DFT results

When a sheet of Hf2TiS6 is calculated with PBEsol, the VBM depth below vacuum is 6.1 eV. When Li4NbCu3O8 (space group C2/m) (+3% biaxial strain in the (001) plane) is calculated with PBEsol, the unit cell dimension a is 11.07 Å, the b-axis lattice constant is 5.859 Å, the unit-cell edge length c is 5.687 Å, the density is 4.639 g/cm³, the mean nearest-neighbor separation is 1.999 Å and the shortest O nearest-neighbour distance is 1.932 Å. We ran PBE+D3(BJ) on alpha-quartz SiO2 (space group P3221) (+2.4% uniaxial strain along [0001]) and found that its mean electronic dielectric constant ε<sub>∞</sub> is 2.437. In experiments on unstrained SiO2 (α-quartz, P3121), the electronic permittivity is 2.4. When Ta<sub>3</sub>TiO<sub>8</sub> (space group P2/m) is calculated with PBEsol, the atomic volume is 11 Å^3/atom. We ran LDA on δ-tungsten mononitride (space group P-6m2) and found that its elastic stiffness c13 is 299.3 GPa, its elastic stiffness c33 is 782.9 GPa and its elastic stiffness c44 is 138.0 GPa. We ran SevenNet-l3i5 (machine-learned potential) on GaAlSc<sub>2</sub>O<sub>6</sub> (space group R3) (+2.4% equibiaxial strain in (0001)) and found that its atomic volume is 11 Å^3/atom. We ran PET-OMat-S (machine-learned potential) on Fe2PtNi5 (space group Pmmm) and found that its G<sub>VRH</sub> is 92.58 GPa and its E<sub>Hill</sub> is 235.6 GPa. When barium manganese trioxide (space group P6<sub>3</sub>mc) (AFM stacking of FM (0001) layers) is calculated with PBE, the maximum site-projected spin moment is 2.534 μB. Experimentally, BaMnO3 (hexagonal, P63/mmc) has an ordered moment of 3 μB (for Mn, 1.8 K).